We ran r2SCAN on hcp lanthanum (No. 194) (under biaxial strain of +1.6% in the (0001) plane, other dimensions fixed) and found that its average nearest-neighbour interatomic distance is 3.746 angstrom, its smallest first-neighbour distance of lanthanum is 3.746 angstrom and its largest La–ligand distance in the first coordination shell is 3.884 angstrom.

We ran PBEsol on Pt$_3$Ru$_3$Ce$_2$B$_4$ (No. 191) ([0001] axis strained by +1.5%, remaining dimensions unchanged) and found that its average nearest-neighbour interatomic distance is 2.278 angstrom, its smallest first-neighbour distance of cerium is 2.719 angstrom and its largest Ce–ligand distance in the first coordination shell is 2.719 angstrom.

We ran PBE+D3(BJ) on W$_4$SeS$_7$ (No. 8) (under biaxial strain of -3.6% in the (100) plane, other dimensions fixed) and found that its average nearest-neighbour interatomic distance is 2.395 angstrom, its smallest first-neighbour distance of tungsten is 2.382 angstrom and its largest W–ligand distance in the first coordination shell is 2.509 angstrom.

When rutile (titanium dioxide) (under biaxial strain of +1.5% in the (001) plane, other dimensions fixed) is calculated with PBEsol, the average nearest-neighbour interatomic distance is 1.949 angstrom, the smallest first-neighbour distance of titanium is 1.949 angstrom and the largest Ti–ligand distance in the first coordination shell is 2.015 angstrom.

When InBNSb (No. 156) (in the unit cell of InBNAs) is calculated with r2SCAN, the average nearest-neighbour interatomic distance is 1.835 angstrom and the average Sb-site bond length (3 nearest neighbors) is 2.194 angstrom.

When WSiC$_2$ (No. 156) (under biaxial strain of -3.6% in the (0001) plane, other dimensions fixed) is calculated with PBEsol, the average nearest-neighbour interatomic distance is 1.884 angstrom, the smallest first-neighbour distance of silicon is 1.820 angstrom and the largest Si–ligand distance in the first coordination shell is 1.891 angstrom.

When Ni$_6$GeSi$_2$ (No. 157) (in the unit cell of Pd$_6$GeSi$_2$) is calculated with PBEsol, the average nearest-neighbour interatomic distance is 2.448 angstrom and the average distance from the Ni site to the atoms in its nearest-neighbour shell is 2.750 angstrom.

We ran PBEsol on Cu$_2$CoTi (No. 99) (under biaxial strain of +1.5% in the (001) plane, other dimensions fixed) and found that its average nearest-neighbour interatomic distance is 2.475 angstrom, its smallest first-neighbour distance of copper is 2.480 angstrom and its largest Cu–ligand distance in the first coordination shell is 3.083 angstrom.

We ran PBE+D3(BJ) on MoSeTe (R3m) (+1.5% shear strain between [1-100] and [0001]) and found that its average nearest-neighbour interatomic distance is 2.594 angstrom, its smallest first-neighbour distance of molybdenum is 2.535 angstrom and its largest Mo–ligand distance in the first coordination shell is 2.714 angstrom.

When a two-dimensional structure of SnMo$_3$Te$_8$ (biaxially strained in plane by +1.2%) is calculated with PBE+D3(BJ), the average nearest-neighbour interatomic distance is 2.782 angstrom, the distance between the outermost atomic planes is 11.16 angstrom, the smallest first-neighbour distance of tin is 2.908 angstrom and the largest Sn–ligand distance in the first coordination shell is 3.545 angstrom.

When CuTlO (No. 63) (in the unit cell of CsCuO) is calculated with PBEsol, the average nearest-neighbour interatomic distance is 2.175 angstrom.

We ran PBEsol on PtCo$_2$Fe$_3$ (No. 164) (+2.25% [11-20]/[0001] shear strain) and found that its average nearest-neighbour interatomic distance is 2.425 angstrom, its smallest first-neighbour distance of cobalt is 2.388 angstrom and its largest Co–ligand distance in the first coordination shell is 3.037 angstrom.

When Pd$_3$Fe (No. 47) (in the unit cell of FeCo$_3$) is calculated with PBEsol, the average nearest-neighbour interatomic distance is 2.420 angstrom and the average Pd-site bond length (12 nearest neighbors) is 2.469 angstrom.

When InGaSbBi (R3m) (+3% biaxial strain in the (10-10) plane, other dimensions held) is calculated with PBEsol, the average nearest-neighbour interatomic distance is 2.804 angstrom, the smallest first-neighbour distance of indium is 2.888 angstrom and the largest In–ligand distance in the first coordination shell is 2.902 angstrom.

When VHfO$_4$ (No. 115) is calculated with PBE (remark: doubtful), the average nearest-neighbour interatomic distance is 1.996 angstrom.

We ran PBE+D3(BJ) on HfGe$_2$TiO$_8$ (No. 25) ([010] axis strained by +3%, remaining dimensions unchanged) and found that its average nearest-neighbour interatomic distance is 1.903 angstrom, its smallest first-neighbour distance of oxygen is 1.814 angstrom and its largest O–ligand distance in the first coordination shell is 2.234 angstrom.

When RhCuAl4 (I422) (+2% uniaxial strain along [110], other dimensions held) is calculated with PBE, the average nearest-neighbour interatomic distance is 2.582 angstrom, the smallest first-neighbour distance of rhodium is 2.529 angstrom and the largest Rh–ligand distance in the first coordination shell is 2.622 angstrom.

When PbGe$_2$ (No. 164) (in the unit cell of SnGe$_2$) is calculated with PBEsol, the average nearest-neighbour interatomic distance is 2.483 angstrom and the average Pb-site bond length (4 nearest neighbors) is 2.692 angstrom.

When Bi$_2$AlIn (No. 156) (in the unit cell of InGaBi$_2$) is calculated with PBEsol, the average nearest-neighbour interatomic distance is 2.793 angstrom and the average Al-site bond length (4 nearest neighbors) is 2.781 angstrom.

We ran LDA on defect chalcopyrite zinc indium telluride (under biaxial strain of +1% in the (001) plane, other dimensions fixed) and found that its average nearest-neighbour interatomic distance is 2.680 angstrom, its smallest first-neighbour distance of zinc is 2.634 angstrom and its largest Zn–ligand distance in the first coordination shell is 2.634 angstrom.

We ran PBEsol on Co$_3$Ge$_2$ (No. 187) ([0001] axis strained by +1.5%, remaining dimensions unchanged) and found that its average nearest-neighbour interatomic distance is 2.328 angstrom, its smallest first-neighbour distance of cobalt is 2.242 angstrom and its largest Co–ligand distance in the first coordination shell is 2.571 angstrom.

We ran PBEsol on Al$_2$In$_5$PAs$_6$ (No. 44) (under biaxial strain of -1.5% in the (001) plane, other dimensions fixed) and found that its average nearest-neighbour interatomic distance is 2.532 angstrom, its smallest first-neighbour distance of phosphorus is 2.531 angstrom and its largest P–ligand distance in the first coordination shell is 2.531 angstrom.

When WGePbO6 (P2) (on the lattice of ZrGePbO6) is calculated with PBEsol, the average nearest-neighbour interatomic distance is 1.800 angstrom and the average W-site bond length (4 nearest neighbors) is 1.785 angstrom.

When Ti$_3$HfO$_8$ (No. 65) (under biaxial strain of +1.5% in the (010) plane, other dimensions fixed) is calculated with PBEsol, the average nearest-neighbour interatomic distance is 1.977 angstrom, the smallest first-neighbour distance of oxygen is 1.963 angstrom and the largest O–ligand distance in the first coordination shell is 2.079 angstrom.

When AlCu$_2$Co (No. 71) (under biaxial strain of +1.5% in the (001) plane, other dimensions fixed) is calculated with PBEsol, the average nearest-neighbour interatomic distance is 2.470 angstrom, the smallest first-neighbour distance of copper is 2.470 angstrom and the largest Cu–ligand distance in the first coordination shell is 2.914 angstrom.

When distrontium cuprate (No. 71) (under biaxial strain of +1.5% in the (001) plane, other dimensions fixed) is calculated with PBEsol, the average nearest-neighbour interatomic distance is 2.127 angstrom, the smallest first-neighbour distance of strontium is 2.494 angstrom and the largest Sr–ligand distance in the first coordination shell is 2.666 angstrom.

When TeN2 (P63/mmc) (on the lattice of WN2) is calculated with PBEsol, the average nearest-neighbour interatomic distance is 1.551 angstrom and the average Te-site bond length (6 nearest neighbors) is 2.126 angstrom.

When SnIn$_2$La (No. 123) (under biaxial strain of +1.5% in the (110) plane, other dimensions fixed) is calculated with PBE, the average nearest-neighbour interatomic distance is 3.346 angstrom, the smallest first-neighbour distance of lanthanum is 3.346 angstrom and the largest La–ligand distance in the first coordination shell is 3.460 angstrom.

We ran LDA on HgCd$_2$F$_6$ (No. 71) (under biaxial strain of +2% in the (100) plane, other dimensions fixed) and found that its average nearest-neighbour interatomic distance is 2.335 angstrom, its smallest first-neighbour distance of cadmium is 2.325 angstrom and its largest Cd–ligand distance in the first coordination shell is 2.348 angstrom.

When Sc2GaAlO6 (P-6m2) (-3.6% biaxial strain in the (0001) plane, other dimensions held) is calculated with PBEsol, the average nearest-neighbour interatomic distance is 1.897 angstrom, the smallest first-neighbour distance of oxygen is 1.811 angstrom and the largest O–ligand distance in the first coordination shell is 2.074 angstrom.

We ran rev-vdW-DF2 on ZnPbS$_2$ (No. 156) (in the unit cell of PbZnSe$_2$) and found that its average nearest-neighbour interatomic distance is 2.548 angstrom and its average distance from the S site to the atoms in its nearest-neighbour shell is 2.712 angstrom.

We ran rev-vdW-DF2 on SnNbS$_2$Se$_2$ (No. 156) (under biaxial strain of +1.6% in the (0001) plane, other dimensions fixed) and found that its average nearest-neighbour interatomic distance is 2.598 angstrom, its smallest first-neighbour distance of sulfur is 2.529 angstrom and its largest S–ligand distance in the first coordination shell is 2.595 angstrom.